First-principles data

LAK predicts that Mo<sub>2</sub>S<sub>6</sub>Sn [P-3m1] (in the Hf<sub>2</sub>SnS<sub>6</sub> lattice) has a DOS near E<sub>F</sub> (about ±0.2 eV) of 0.450 states/eV per atom, a spin polarization near the Fermi level of 100 % and a highest spin magnetic moment among all atomic sites of 1.960 Bohr magnetons.
rVV10 predicts that ordered Cd<sub>0.5</sub>Zn<sub>0.5</sub>Te [P3m1] (in the PbZnTe<sub>2</sub> lattice) (remark: without LO-TO splitting) has a highest Γ-point phonon frequency of 181 cm⁻¹.